{"compound": "amorphous Al81Hf19 oxynitride with 9% N", "method": "r2SCAN+rVV10", "remark": "a learned potential made the glass", "ρ [g cm⁻³]": 4.719, "Young's modulus [GPa]": 161, "average cation coordination number": 4.83, "mean bond length ⟨d⟩ [Å]": 1.886, "formation energy per atom [eV atom⁻¹]": -3.14}
{"compound": "glassy Si₀.₆₈Ca₀.₃₂O₀.₆₀₉N₀.₇₁₄", "method": "DFT-r2SCAN", "remark": "a learned potential made the glass", "static k value": 9.68}
{"compound": "glassy 32.5In₂O₃–53SnO₂–14.6WO₃ (mol%)", "method": "DFT-r2SCAN", "remark": "a learned potential made the glass", "static k value": 16.6}
{"compound": "glassy 49.1Ta₂O₅–36.1Nb₂O₅–14.8ZrO₂ (mol%)", "method": "r2SCAN+rVV10", "remark": "a learned potential made the glass", "ρ [g cm⁻³]": 5.941, "Young's modulus [GPa]": 86.7, "average cation coordination number": 5.73, "mean bond length ⟨d⟩ [Å]": 1.976, "formation energy per atom [eV atom⁻¹]": -2.99}
{"compound": "glassy Ga₂₂Te₅₃S₂₅", "method": "r2SCAN with HSE06's shift", "remark": "a learned potential made the glass", "index of refraction at 1550 nm": 3.563}
{"compound": "glassy 51.8B₂O₃–26.8Na₂O–21.4BaO (mol%)", "method": "r2SCAN with HSE06's shift", "remark": "a learned potential made the glass", "calculated E_Tauc [eV]": 6.24, "index of refraction at 633 nm": 1.567}
{"compound": "amorphous Fe44Co27Ta17Nb12", "method": "DFT-r2SCAN", "remark": "a learned potential made the glass", "ρ [g cm⁻³]": 10.26, "average coordination number": 12.6, "mean bond length ⟨d⟩ [Å]": 2.677, "formation energy per atom [eV atom⁻¹]": 0.0950}
{"compound": "glassy 72.9SiO₂–10.5B₂O₃–16.6GeO₂ (mol%)", "method": "DFT-r2SCAN", "remark": "a learned potential made the glass", "static k value": 3.74}
{"compound": "glassy 57.8Al₂O₃–14.7B₂O₃–27.6SiO₂ (mol%)", "method": "r2SCAN+rVV10", "remark": "a learned potential made the glass", "ρ [g cm⁻³]": 2.821, "Young's modulus [GPa]": 115, "average cation coordination number": 4.23, "mean bond length ⟨d⟩ [Å]": 1.729, "formation energy per atom [eV atom⁻¹]": -3.04}
{"compound": "glassy 48SiO₂–52TeO₂ (mol%)", "method": "DFT-r2SCAN", "remark": "a learned potential made the glass", "static k value": 11.2}
{"compound": "glassy Al₀.₄₈Zr₀.₃₁La₀.₂₁O₁.₃₅₂N₀.₂₀₂", "method": "DFT-r2SCAN", "remark": "a learned potential made the glass", "static k value": 19.0}
{"compound": "amorphous Sn65In19Si16 oxide", "method": "r2SCAN+rVV10", "remark": "a learned potential made the glass", "ρ [g cm⁻³]": 5.877, "Young's modulus [GPa]": 103, "average cation coordination number": 5.47, "mean bond length ⟨d⟩ [Å]": 2.028, "formation energy per atom [eV atom⁻¹]": -1.93}